DFT results

Compound	Symmetry	Functional	Elastic constant C13 [GPa]	Elastic constant C33 [GPa]	Elastic constant C44 [GPa]	Poisson's ratio (Hill average)	Longitudinal speed of sound in a polycrystal [km/s]	Transverse speed of sound in a polycrystal [km/s]
ZrTiPd2Si2	R3m	DFT (r2SCAN)	99.32	260.5	53.89	0.321	6.076	3.117